lead indium iron fluoride PbInFeF6 in P3m1 by SevenNet-0 (machine-learned potential) => min. optical phonon freq. at Γ (imag. as negative) -73.94 cm-1
lithium gold silicide LiAuSi2 in P-6m2 by SOGGA (remark: without LO-TO splitting) => highest optical phonon frequency at Γ 668 cm-1
Pt4SSe7 in P3m1 by rVV10 (remark: without LO-TO splitting) => highest optical phonon frequency at Γ 285 cm-1
nickel zirconium germanide Ni2ZrGe2 in I4/mmm by GGA-PBEsol => min. optical phonon freq. at Γ (imag. as negative) 110.8 cm-1, phonon-limited in-plane resistivity ρab at room temperature 22.99 μΩ-cm, phonon-limited resistivity along the c axis at room temperature 12.54 μΩ-cm, λep 0.346, mean free path of electrons at room temperature 6.499 nm
ScGaN2 in Cm, +1% uniaxial strain along [010] by HSE => first-shell Sc bond distance (max.) 2.188 Å, mean strain normal to the load axis -0.341 %
magnesium beryllium zinc selenide MgBeZn4Se6 in P3m1 by r²SCAN (remark: without LO-TO splitting) => highest optical phonon frequency at Γ 530 cm-1
MgSc2HfO6 in R3 by r2SCAN+D3(BJ)-ATM (remark: doubtful) => orientationally averaged effective hole mass (harmonic average) 5.682 m_e
C2H3AgClN in P21/m by rVV10 => ΔEf -0.1 eV/atom